First-principles data

compound  symmetry  system  theory  remark  result
Sc7NiBr12  R-3  neutral Br vacancy (site 1 of 2), 40-atom cell  HSE  -  total spin moment per cell 3 μ_B; max. atomic spin moment m$_{s}$ 0.580 μ_B
cubic antiperovskite Ca$_{3}$GeO  -  point defect C$_{\mathrm{O}}$, 1 in 8  GGA-PBEsol  doubtful: the moment doesn't fit the electron count, so bands are partly filled on this k-mesh  total spin moment per cell 1.244 μ_B; max. atomic spin moment m$_{s}$ 0.131 μ_B
Bi$_{2}$S$_{3}$  P$\bar{1}$  point defect Ti$_{\mathrm{Bi}}$ (site 2 of 3), 1 in 12  r2SCAN+D3(BJ)  -  total spin moment per cell 1 μ_B; max. atomic spin moment m$_{s}$ 0.852 μ_B
GdTaO4  P2/c  Te substituting for Ta, 1 in 4  GGA-PBEsol  -  total spin moment per cell 27 μ_B; max. atomic spin moment m$_{s}$ 6.775 μ_B
CsSiTe3  Cc  P substituting for Si (site 1 of 2), 1 in 8  r2SCAN+rVV10  doubtful  total spin moment per cell 0.333 μ_B; max. atomic spin moment m$_{s}$ 0.070 μ_B
LiSc$_{2}$BiO$_{6}$  R3  neutral point defect V$_{\mathrm{Bi}}$, 40-atom cell  PBEsol+U  -  total spin moment per cell 5.003 μ_B; max. atomic spin moment m$_{s}$ 0.586 μ_B
FrAsSe$_{3}$  P2$_{1}$  neutral point defect Se$_{\mathrm{As}}$, 30-atom cell  HLE17  -  total spin moment per cell 1.002 μ_B; max. atomic spin moment m$_{s}$ 0.246 μ_B
AsP$_{5}$  -  neutral point defect V$_{\mathrm{P}}$ (site 4 of 5) in a sheet, 30-atom cell  BEEF-vdW  -  total spin moment per cell 1 μ_B; max. atomic spin moment m$_{s}$ 0.285 μ_B
trirutile Ta$_{2}$VO$_{6}$  -  point defect Sn$_{\mathrm{V}}$, 1 in 4  r²SCAN  not the ground state  total spin moment per cell 9 μ_B; max. atomic spin moment m$_{s}$ 2.245 μ_B
rock-salt SnSe  Fm$\bar{3}$m  point defect Nb$_{\mathrm{Sn}}$, 12.5% Nb  r²SCAN  doubtful: the moment doesn't fit the electron count, so bands are partly filled on this k-mesh  total spin moment per cell 2.878 μ_B; max. atomic spin moment m$_{s}$ 2.171 μ_B
CdS  Cm  point defect P$_{\mathrm{S}}$ (site 4 of 6), 1 in 24  r2SCAN+D4  doubtful: the moment doesn't fit the electron count, so bands are partly filled on this k-mesh  total spin moment per cell 0.778 μ_B; max. atomic spin moment m$_{s}$ 0.292 μ_B
Mg2SiO4  Fd-3m  Cd substituting for Si, 25% Cd  HSE  -  total spin moment per cell 2 μ_B; max. atomic spin moment m$_{s}$ 0.404 μ_B
KCeSiS$_{4}$  P2$_{1}$/m  point defect N$_{\mathrm{S}}$ (site 2 of 3), 12.5% N  r²SCAN  -  total spin moment per cell 1 μ_B; max. atomic spin moment m$_{s}$ 0.888 μ_B
Ti2Fe3Sb2  R3m  Se substituting for Sb (13-fold site), 1 in 8  r2SCAN+rVV10  -  total spin moment per cell 15 μ_B; max. atomic spin moment m$_{s}$ 2.559 μ_B
MgCd$_{5}$S$_{6}$  R3  point defect Sb$_{\mathrm{S}}$ (site 4 of 4), 4.17% Sb  r²SCAN  -  total spin moment per cell 1 μ_B; max. atomic spin moment m$_{s}$ 0.303 μ_B
Be$_{2}$Cd$_{2}$Zn$_{3}$S$_{7}$  Cm  point defect In$_{\mathrm{Cd}}$ (site 2 of 2), 1 in 6  r²SCAN  -  total spin moment per cell 1 μ_B; max. atomic spin moment m$_{s}$ 0.246 μ_B
Zn2Ti3O8  C2/m  neutral Li interstitial, 26-atom cell  r2SCAN+D3(BJ)  -  total spin moment per cell 1 μ_B; max. atomic spin moment m$_{s}$ 0.175 μ_B
ZnTe  -  point defect Pt$_{\mathrm{Zn}}$, 1 in 16  r2SCAN+rVV10  doubtful: the moment doesn't fit the electron count, so bands are partly filled on this k-mesh  total spin moment per cell 1.778 μ_B; max. atomic spin moment m$_{s}$ 0.544 μ_B
In$_{7}$P$_{3}$As$_{4}$  R3  point defect Ge$_{\mathrm{As}}$ (site 2 of 2), 1 in 8  r²SCAN  doubtful  total spin moment per cell 0.250 μ_B; max. atomic spin moment m$_{s}$ 0.043 μ_B
Cs2MoCl4Br2  I4/mmm  K substituting for Cs, 1 in 8  vdW-DF-cx  -  total spin moment per cell 8 μ_B; max. atomic spin moment m$_{s}$ 1.599 μ_B
FeIr6Pt  P4/mmm  neutral Fe vacancy, 32-atom cell  HSE  doubtful  total spin moment per cell 9.521 μ_B
Hg10SSeTe8  P1  Sb substituting for Te (site 7 of 8), 1 in 16  GGA-PBEsol  doubtful: the moment doesn't fit the electron count, so bands are partly filled on this k-mesh  total spin moment per cell 0.542 μ_B; max. atomic spin moment m$_{s}$ 0.071 μ_B
MgO2  Pa-3  Mn substituting for Mg, 1 in 16  MS0  -  total spin moment per cell 5 μ_B; max. atomic spin moment m$_{s}$ 4.534 μ_B
FeTa$_{2}$O$_{6}$  C2/m  neutral point defect V$_{\mathrm{Ta}}$, 36-atom cell  r²SCAN  -  total spin moment per cell 19 μ_B; max. atomic spin moment m$_{s}$ 4.097 μ_B
Sn$_{2}$Mo$_{2}$S$_{5}$Se$_{3}$  Cm  point defect P$_{\mathrm{S}}$ (next to 3 Sn), 1 in 15  r2SCAN+rVV10  doubtful  total spin moment per cell 0.333 μ_B; max. atomic spin moment m$_{s}$ 0.160 μ_B
Y$_{2}$MnS$_{4}$  I4$_{1}$/amd  point defect La$_{\mathrm{Y}}$, 1 in 8  BLYP  -  total spin moment per cell 20 μ_B; max. atomic spin moment m$_{s}$ 4.268 μ_B
Cs$_{4}$SrSn$_{3}$Se$_{9}$  R3  neutral point defect V$_{\mathrm{Cs}}$ (8-fold site), 34-atom cell  rSCAN  -  total spin moment per cell 1 μ_B; max. atomic spin moment m$_{s}$ 0.155 μ_B
Rb2TiCl4Br2  I4/mmm  S substituting for Cl, 1 in 16  GGA-PBEsol  -  total spin moment per cell 1 μ_B; max. atomic spin moment m$_{s}$ 0.464 μ_B
Sr2CuF6  Cmce  neutral Cu vacancy, 36-atom cell  r²SCAN  doubtful: the moment doesn't fit the electron count, so bands are partly filled on this k-mesh  total spin moment per cell 3.896 μ_B; max. atomic spin moment m$_{s}$ 1.077 μ_B
wolframite-type MgWO$_{4}$  -  point defect Bi$_{\mathrm{Mg}}$, 1 in 4  vdW-DF2  -  total spin moment per cell 1 μ_B; max. atomic spin moment m$_{s}$ 0.314 μ_B
NbTeBr$_{3}$  P2/c  neutral point defect Nb$_{\mathrm{Te}}$, 40-atom cell  DFT-LDA  doubtful: the moment doesn't fit the electron count, so bands are partly filled on this k-mesh  total spin moment per cell 0.782 μ_B; max. atomic spin moment m$_{s}$ 0.324 μ_B
delta′-SrSiO$_{3}$  -  point defect B$_{\mathrm{Si}}$ (site 1 of 2), 1 in 8  r2SCAN+rVV10  -  total spin moment per cell 1 μ_B; max. atomic spin moment m$_{s}$ 0.377 μ_B